Computed values

Task: estimate the LAK on r2SCAN geometries result for a Zn atom (bonded to 5 O; to 4 O without the defect; 3.21 Å from the defect) at interstitial H (charge -1; as a hydroxyl; nearest metals Ga at 2.3 Å, Ga at 2.5 Å, Ga at 2.6 Å, Zn at 3.1 Å and Zn at 3.1 Å) in non-crystalline Ga-Zn oxide of metal composition Ga:Zn = 1:2 (remark: such values missed their lab check; a learned potential made the glass; metals trap two of the electrons, and in HSE06 such forms are almost never as stable as charge +1; the sign means little, as η is near 1).
Answer: quadrupole coupling C_Q of ⁶⁷Zn -14.1 MHz

Task: estimate the DFT (r2SCAN) result for a Zn atom (neighbours O at 1.91, 1.91, 1.97 and 2.39 Å; nearest metal Ga at 2.84 Å; 2.69 Å from the defect) at an O vacancy (charge +2; the missing O was bonded to 1 In, 1 Ga and 1 Zn; nearest metals In at 2.2 Å, Ga at 2.4 Å, Zn at 2.7 Å, Zn at 2.8 Å and In at 3.2 Å) in amorphous InGaZnO4 (remark: such values missed their lab check; a learned potential made the glass).
Answer: quadrupole coupling C_Q of ⁶⁷Zn 40.0 MHz and field-gradient asymmetry η 0.52

Task: estimate the LAK on r2SCAN geometries result for a Zn atom (bonded to 3 O and 1 H; to 4 O without the defect; 1.77 Å from the defect) at an O vacancy holding one H (charge +1; as H on metal; the missing O was bonded to 1 In, 1 Ga and 2 Zn; nearest metals Ga at 1.9 Å, Zn at 2.0 Å, In at 2.5 Å, Zn at 2.6 Å and Zn at 3.3 Å) in a-InGaZnO (In:Ga:Zn = 1:1:4) (remark: such values missed their lab check; a learned potential made the glass).
Answer: quadrupole coupling C_Q of ⁶⁷Zn 19.6 MHz

Q: What does HSE06 on r2SCAN geometries give for a Zn atom (bonded to 4 O; to 5 O without the defect; 2.70 Å from the defect) at an O vacancy holding two H (charge +2; as one H on metal and a hydroxyl; the missing O was bonded to 1 In and 3 Zn; nearest metals Zn at 1.9 Å, Zn at 1.9 Å, In at 2.4 Å, Zn at 2.5 Å and Zn at 3.0 Å) in non-crystalline In-Zn oxide of metal composition In:Zn = 1:3 (remark: such values missed their lab check; a learned potential made the glass)?
A: The quadrupole coupling C_Q of ⁶⁷Zn is 20.8 MHz.